Computed values

Formula & Space group & System & Theory & Average DOS within approximately ±0.2 eV of the Fermi level [states/eV per atom] \\
\hline
PbSi2Ge3 (010) & Imm2, orthorhombic & 18.4 Å film & PBEsol & 0.172 \\